Within PBEsol on HSE06 geometries, the Fe-Cd pair (Fe_Ga–Cd_Ga) in hexagonal GaN (charge -1, spin 5/2, about Cs symmetry, nucleus: Ga with 4 N at 1.90 to 1.95 Å, 3.24 Å from the atom with the most spin, mean of 2 alike) is found to have a nuclear quadrupole coupling constant (NQCC) of gallium-69 of -11.3 MHz and a ∫(ρ↑ − ρ↓) dV over the atom's Voronoi cell of 0.013 electrons.
Within DD-PBE0 on HSE06 geometries, Mo on Ga's site in β-Ga2O3 (C2/m) (charge +1, spin 1, on the Ga site with 6 O at a mean 2.00 Å, about C1 symmetry, nucleus: Ga with 6 O at 1.92 to 2.12 Å, 3.12 Å from the atom with the most spin) is found to have a nuclear quadrupole coupling constant (NQCC) of gallium-69 of 10.1 MHz and a ∫(ρ↑ − ρ↓) dV over the atom's Voronoi cell of 0.008 electrons.
Within r2SCAN on HSE06 geometries, the Zn-Li pair (Zn_Ga–Li_Zn) in monoclinic InGaZnO₄ (P2/m, monoclinic) (Ga and Zn ordered in rows, charge +1, spin 3/2, about C1 symmetry, nucleus: Ga with 5 O at 1.87 to 2.14 Å, 1.91 Å from the atom with the most spin) (remark: the sign means little, as η is near 1) is found to have a nuclear quadrupole coupling constant (NQCC) of gallium-69 of -11.5 MHz.
Within HSE06, the Ge-Ga pair (Ge_Si–Ga_Si) in quartz (SiO₂) (P3₂21, trigonal) (charge +1, spin 1, about C1 symmetry, nucleus: Ga with 4 O at 1.73 to 1.95 Å, part of the defect, 1.95 Å from the atom with the most spin) is found to have a nuclear quadrupole coupling constant (NQCC) of gallium-69 of -59.9 MHz, an asymmetry parameter η of 0.67, a ∫(ρ↑ − ρ↓) dV over the atom's Voronoi cell of -0.013 electrons, a s contribution to the site's PAW-sphere spin magnetisation of -0.009 electrons, a net p-electron spin within the atom's projector augmented-wave sphere of -0.019 electrons and a d-orbital spin population in the atom's PAW sphere of 0.007 electrons.
Within PBEsol on HSE06 geometries, the H-Ga pair (Hᵢ–Ga_Al) in alpha-Al₂O₃ (charge 0, spin 1/2, about C3 symmetry, nucleus: Ga with 1 H at 1.86 Å and 6 O at 1.93 to 2.05 Å, part of the defect, 1.86 Å from the atom with the most spin) (remark: this charge is never the stable one) is found to have a nuclear quadrupole coupling constant (NQCC) of gallium-69 of -0.90 MHz and a ∫(ρ↑ − ρ↓) dV over the atom's Voronoi cell of 0.011 electrons.
Ga on Hf's site next to interstitial H in HfZrO4 (Pc) (polar orthorhombic phase, Hf and Zr in alternate (001) planes, charge -1, spin 1/2, about C1 symmetry, nucleus: Ga with 3 O at 1.87 to 1.99 Å and 1 H at 1.90 Å, part of the defect and with the most spin) was studied in HSE06 (remark: this charge is never the stable one), where its nuclear quadrupole coupling constant (NQCC) of gallium-69 equals 31.9 MHz, its asymmetry parameter η equals 0.17, its ∫(ρ↑ − ρ↓) dV over the atom's Voronoi cell equals 0.315 electrons, its s contribution to the site's PAW-sphere spin magnetisation equals 0.235 electrons, its net p-electron spin within the atom's projector augmented-wave sphere equals 0.125 electrons and its d-orbital spin population in the atom's PAW sphere equals 0.011 electrons.
Ga on Mg's site next to interstitial H in MgO (Fm-3m) (charge -1, spin 1/2, about C3v symmetry, nucleus: Ga with 1 H at 1.61 Å, part of the defect and with the most spin) was studied in HSE06 (remark: this charge is never the stable one), where its nuclear quadrupole coupling constant (NQCC) of gallium-69 equals -50.4 MHz, its asymmetry parameter η equals 0.00, its ∫(ρ↑ − ρ↓) dV over the atom's Voronoi cell equals 0.412 electrons, its s contribution to the site's PAW-sphere spin magnetisation equals 0.360 electrons, its net p-electron spin within the atom's projector augmented-wave sphere equals 0.040 electrons and its d-orbital spin population in the atom's PAW sphere equals 0.002 electrons.